orthorhombic CHf2NZr2 (#65); DFT-PBEsol; formation energy from the elements -1.02 eV/atom
monoclinic Cd2S2SeTe3Zn4 (#8); DFT-PBEsol; formation energy from the elements -0.53 eV/atom
hexagonal Bi2CaIn2 (#194); PET-OMAD-S (machine-learned potential); formation energy from the elements -0.30 eV/atom
monoclinic C3Mo2Ta2 (#12); r2SCAN+D3(BJ); formation energy from the elements -0.46 eV/atom
Hf2Ti2NiPd (Pmn21); vdW-DF-cx (remark: doubtful: it includes the strain energy of another functional's geometry); formation energy from the elements -0.35 eV/atom
monoclinic GeTe2Y3 (#12); AM05 (remark: doubtful: it includes the strain energy of another functional's geometry); formation energy from the elements -1.35 eV/atom
Sc5IrPt4 (P4/mmm); PET-OMat-S (machine-learned potential); formation energy from the elements -1.17 eV/atom
BaAg2SiSe2Te2 (Fmm2); SCAN (remark: doubtful: it includes the strain energy of another functional's geometry); formation energy from the elements -0.73 eV/atom